Simulation summary

| Formula | Symmetry | System | Method | Remark | Formation energy [eV] |
|---|---|---|---|---|---|
| C11b MoSi2 | - | neutral V_Si center, Si-rich environment, 27 atoms per supercell | SevenNet-l3i5 (machine-learned potential) | - | 1.24 |
| GaAs | Cmc21 | neutral Ga vacancy, under +1% of biaxial strain in the (10-10) plane, 32-atom cell, As-rich | PET-OMat-S (machine-learned potential) | - | 2.26 |
| ordered MoSe1.5Te0.5 | P3m1 | neutral Te_i center, 24 atoms per supercell, pure elements as reference | DFT-LDA | doubtful: it includes the strain energy of another functional's geometry | 4.06 |
| MgAl2S2Se2 | I4_1md | neutral Mg_i center, 28 atoms per supercell, pure elements as reference | DFT (r2SCAN) | doubtful: it includes the strain energy of another functional's geometry | 2.27 |